Calculated properties

| formula | space group | functional | remark | enthalpy of formation [eV atom⁻¹] |
|---|---|---|---|---|
| intermetallic HfPtCuIn | P4222 | PBEsol | - | -0.45 |
| WMoV4Ti2C4 | Cm | MACE-MPA-0 (machine-learned potential) | - | -0.46 |
| MnSeSN3Cl2 | P-1 | LAK | doubtful: it includes the strain energy of another functional's geometry | -0.10 |
| Mg3STe2 | P3m1 | PET-OMAD-S (machine-learned potential) | - | -0.98 |
| intermetallic Y5LiIn4 | P4/mmm | r²SCAN | - | -0.50 |
| intermetallic YCr3Ga2 | P6/mmm | PBE | - | 0.01 |
| Ta4Ru5 | I4/mmm | r²SCAN | - | -0.28 |
| intermetallic Co3CuInBi | P3m1 | PBEsol | - | 0.29 |